Simulation summary

Formula & System & Theory & Remark & Atom-to-atom spread (1σ) of the initial-state Ga 1s shift [eV] & Minimum initial-state Ga 1s binding energy shift relative to the mean [eV] & Highest initial-state Ga 1s binding energy minus the mean for the same atoms [eV] \\
\hline
InGaZnO$_{4}$ with an amorphous structure & 24 Ga atoms, undefected host, quenched structure no. 4 & r²SCAN & not checked against measurements; a learned potential made the glass & 0.17 & -0.45 & 0.33 \\